First-principles data

Crystal & Case & Theory & Remark & ¹⁷O QCC (C_Q) [MHz] \\
\hline
amorphous InGaZnO4 (cooled at 270 K/ps) & O atom (bonded to 1 In, 2 Ga and 1 Zn at 1.84 to 2.29 Å), defect-free, quenched sample 1 & HSE06 on r2SCAN geometries & such values missed their lab check; a learned potential made the glass & -2.04 \\